DFT results

According to optB88-vdW//r2SCAN+rVV10, the reaction Ru(PhEt)(Et-chd) → Ru(PhEt)* + Et-chd* (Ru(PhEt)(Et-chd) = (1-ethyl-1,4-cyclohexadiene)(ethylbenzene)ruthenium) at a full inhibitor layer of bis(dimethylamino)dimethylsilane (bound by SiMe2(NMe2)2 → SiC6H17N2* + ½ H2; 1.9 per nm²) on bare (0001) face of ruthenium (cell footprint 1.57 nm²) (remark: not checked against measurements; a spectator ligand has slipped on or left its metal; the inhibitors move aside, over an unknown barrier) has a reaction energy to the adsorbed products, relative to the separated reactants of -0.71 eV. According to B2GP-PLYP-D3(BJ)//ωB97X-D3(BJ), the gas-phase dissociation Zr(allyl)Cl3 → Zr(allyl)Cl2 + Cl (remark: not checked against measurements) has a bond dissociation energy D_0 of 4.48 eV.